First-principles data

According to ωB97X-D3(BJ), the gas-phase abstraction Sc(Me-amd)3 + OH → Sc(CH3NC(CH2)NCH3)(Me-amd)2 + H2O (Me-amd: N,N'-dimethylacetamidinate) has a reaction entropy at 298 K and 1 bar of 24.1 J/(mol K) and a zero-point contribution to the reaction enthalpy of -4.6 kJ/mol.
According to ωB97X-D3(BJ), the gas-phase abstraction Sc(acac)3 + H → Sc(CH3C(O)CHC(CH2)O)(acac)2 + H2 (acac: acetylacetonate) has a reaction entropy at 298 K and 1 bar of 28.7 J/(mol K) and a zero-point contribution to the reaction enthalpy of -8.6 kJ/mol.
At the ωB97X-D3(BJ) level, the gas-phase ligand exchange GeH4 + Al(N(CH3)2)3 → GeH3N(CH3)2 + AlH(N(CH3)2)2 shows a reaction entropy at 298 K and 1 bar of 43.9 J/(mol K) and a zero-point contribution to the reaction enthalpy of 0.3 kJ/mol.
According to ωB97X-D3(BJ), the silylation channel of the gas-phase RuOF4 + Si2Cl6 reaction leading to RuO(SiCl3)F3 + SiCl3F (remark: a species has a lower, rearranged form) has a reaction entropy at 298 K and 1 bar of 17.6 J/(mol K) and a zero-point contribution to the reaction enthalpy of 0.1 kJ/mol.
According to ωB97X-D3(BJ), the oxidative addition Cu(acac)(g) + SiH2Cl2(g) → CuH(SiHCl2)(acac)(g) (acac: acetylacetonate) (remark: a species has a lower, rearranged form; a species is a high-lying triplet, not what would really form) has a reaction entropy at 298 K and 1 bar of -139.8 J/(mol K) and a zero-point contribution to the reaction enthalpy of -4.1 kJ/mol.
According to ωB97X-D3(BJ), the gas-phase reaction MoOCl4 + Si(CH3)(OSiH3)3 → MoO(CH3)Cl3 + SiCl(OSiH3)3 (second reactant: a molecular model of a methyl; surface modeled: a low-k organosilicate) has a reaction entropy at 298 K and 1 bar of 25.9 J/(mol K).
According to ωB97X-D3(BJ), the gas-phase oxidative addition NbHCp2 + HI → NbH2Cp2I has a reaction entropy at 298 K and 1 bar of -177.3 J/(mol K) and a zero-point contribution to the reaction enthalpy of 20.3 kJ/mol.
At the ωB97X-D3(BJ) (ωB97X-V for some structures) level, the gas-phase ligand exchange Ru(Me-amd)2(CO)2 + SiH2I2 → Ru(Me-amd)I(CO)2 + SiH2IN(C(CH3)(NCH3))(CH3) (Me-amd: N,N'-dimethylacetamidinate) shows a reaction entropy at 298 K and 1 bar of 18.0 J/(mol K) and a zero-point contribution to the reaction enthalpy of 2.1 kJ/mol.
According to ωB97X-D3(BJ), the gas-phase protolysis Rh(EtCp)(CO)2 + PH3 → Rh(PH2)(CO)2 + EtCpH (EtCpH: 1-ethylcyclopentadiene) has a reaction entropy at 298 K and 1 bar of 43.6 J/(mol K) and a zero-point contribution to the reaction enthalpy of 4.4 kJ/mol.
According to ωB97X-D3(BJ), the gas-phase oxidative addition TaHCp2 + HCl → TaH2Cp2Cl (remark: the path may end in a higher isomer of the product) has a reaction entropy at 298 K and 1 bar of -162.4 J/(mol K) and a zero-point contribution to the reaction enthalpy of 16.2 kJ/mol.
According to ωB97X-D3(BJ), the gas-phase reaction between Ta(CH3)3Cl2 and SiF2 yielding the insertion product Ta(SiClF2)(CH3)3Cl has a reaction entropy at 298 K and 1 bar of -173.7 J/(mol K) and a zero-point contribution to the reaction enthalpy of 7.4 kJ/mol.
According to ωB97X-D3(BJ), the gas-phase ligand exchange NiH(tmeda)Cl + AlH3 → NiH2(tmeda) + AlH2Cl (tmeda: tetramethylethylenediamine) (remark: a ground state's spin is unsure) has a reaction entropy at 298 K and 1 bar of -6.2 J/(mol K) and a zero-point contribution to the reaction enthalpy of 7.2 kJ/mol.